compound	space group	theory	result	lab value
MoCoNi6	P63/mmc	DFT (r2SCAN)	theoretical density 9.41 g/cm3; energy relative to competing phases 119 meV/atom; E_coh 4.70 eV per atom; D(EF) 0.96 per eV per atom	-
BeSiO3	Ibca	DFT (r2SCAN)	theoretical density 2.64 g/cm3; E_coh 6.37 eV per atom	-
K4FeO3	R3	r2SCAN+rVV10	theoretical density 2.70 g/cm3; energy relative to competing phases 91 meV/atom; E_coh 3.51 eV per atom	-
MnNi2Cu	P4/mmm	DFT (r2SCAN)	theoretical density 8.56 g/cm3; energy relative to competing phases 41 meV/atom; E_coh 4.24 eV per atom; D(EF) 0.72 per eV per atom	-
Li3Fe6Ge4	P6/mmm	DFT (r2SCAN)	theoretical density 5.65 g/cm3; E_coh 3.68 eV per atom; D(EF) 0.285 per eV per atom	-
RhO3	R-3c	DFT (r2SCAN)	theoretical density 6.13 g/cm3; energy relative to competing phases 394 meV/atom; E_coh 3.82 eV per atom; D(EF) 0.40 per eV per atom	-
Mg4Pd5	I4/mmm	DFT (r2SCAN)	theoretical density 7.47 g/cm3; energy relative to competing phases 23 meV/atom; E_coh 3.70 eV per atom; D(EF) 0.31 per eV per atom	-
rock-salt YBi	Fm-3m	DFT-PBE	theoretical density 7.79 g/cm3; energy relative to competing phases -229 meV/atom; E_coh 4.28 eV per atom; D(EF) 0.148 per eV per atom	-
AcBr3	P6_3/m	r2SCAN+rVV10	theoretical density 5.82 g/cm3; energy relative to competing phases -432 meV/atom; E_coh 4.46 eV per atom	density 5.85 g/cm³ (298 K)
MoRuAs2	P2_1/m	DFT (r2SCAN)	theoretical density 9.09 g/cm3; E_coh 4.66 eV per atom; D(EF) 0.64 per eV per atom	-
Be4TeO7	F-43m	DFT-PBE	theoretical density 4.08 g/cm3; energy relative to competing phases -53 meV/atom; E_coh 5.40 eV per atom	density 4.2 g/cm³ (cubic, powder, measured density)
Ca2Zn3Ga	P6_3/mmc	DFT (LDA)	theoretical density 5.28 g/cm3; D(EF) 0.34 per eV per atom	-